Computed values

| crystal | system | functional | remark | result |
|---|---|---|---|---|
| 5-layer stack of MoS2 in AbA BcB CaC AbA CaC stacking | site order: bottom to top, uppercase = anion | r2SCAN+rVV10 | not checked against measurements | conduction band minimum at K relative to the top vacuum level -4.495 eV; layer-projected weight of the conduction band minimum (CBM) on layer 1 from the bottom 100 %; layer-projected weight of the conduction band minimum (CBM) on layer 2 from the bottom 0.00 %; layer-projected weight of the conduction band minimum (CBM) on layer 3 from the bottom 0.00 %; layer-projected weight of the conduction band minimum (CBM) on layer 4 from the bottom 0.00 %; layer-projected weight of the conduction band minimum (CBM) on layer 5 from the bottom 0.00 % |
| 5-layer stack of BN in Ab Bc Ca Ab Ca stacking | site order: bottom to top, uppercase = anion | r2SCAN+rVV10 | not checked against measurements | energy of the conduction band bottom at M with the top-side vacuum level set to zero -1.215 eV; layer-projected weight of the conduction band minimum (CBM) on layer 1 from the bottom 3 %; layer-projected weight of the conduction band minimum (CBM) on layer 2 from the bottom 15 %; layer-projected weight of the conduction band minimum (CBM) on layer 3 from the bottom 31 %; layer-projected weight of the conduction band minimum (CBM) on layer 4 from the bottom 45 %; layer-projected weight of the conduction band minimum (CBM) on layer 5 from the bottom 6 % |